Q: What does HSE06 give for oxygen vacancy in amorphous InGaZnO4 (mean over 5 sites with 1 In + 1 Ga + 2 Zn around the O site) (remark: a learned potential made the glass; not checked against measurements; the RPA puts such levels lower in energy; some of its traps are shallow in r2SCAN, and may ionise in a larger cell)?
A: The transition level below conduction band (+2/0, with both charges kept at one site) is -0.30 eV.